Simulation summary

orthorhombic Co$_3$Ni$_4$Ga$_5$ in #25 | r2SCAN | shear elastic modulus: 57 GPa | elastic modulus: 154 GPa
hexagonal Cu$_3$Sc$_2$GaO$_6$ in #182 | r2SCAN | shear elastic modulus: 52 GPa | elastic modulus: 140 GPa
Li2Ba2AgAsTe2 in P3m1 | r2SCAN+rVV10 | shear elastic modulus: 22 GPa | elastic modulus: 54 GPa
CuP15 in P-1 | r2SCAN | shear elastic modulus: 15 GPa | elastic modulus: 37 GPa
monoclinic KHfTi$_2$N$_4$ in #11 | r2SCAN | shear elastic modulus: 108 GPa | elastic modulus: 268 GPa
cubic PdGaSn in #216 | r2SCAN | shear elastic modulus: 24 GPa | elastic modulus: 67 GPa
D023 titanium trialuminide | r2SCAN | shear elastic modulus: 94 GPa | elastic modulus: 222 GPa; vs experiment: TiAl3 (tI8, I4/mmm): shear modulus 93 GPa (polycrystal, average of single-crystal constants), Young's modulus 215.7 GPa (polycrystal, average of single-crystal constants)
β-mercuric sulfide in #216 | r2SCAN+rVV10 | shear elastic modulus: 13 GPa | elastic modulus: 36 GPa
tetragonal ordered Mg$_{0.5}$Zn$_{0.5}$Te in #122 | r2SCAN | shear elastic modulus: 18 GPa | elastic modulus: 48 GPa
orthorhombic MgMn$_6$Ge$_6$ in #65 | r2SCAN | shear elastic modulus: 58 GPa | elastic modulus: 138 GPa
monoclinic Cs$_3$SiB$_{11}$H$_2$ in #12 | r2SCAN+rVV10 | shear elastic modulus: 29 GPa | elastic modulus: 74 GPa
cubic Hf$_3$WN$_6$ in #206 | r2SCAN | shear elastic modulus: 131 GPa | elastic modulus: 334 GPa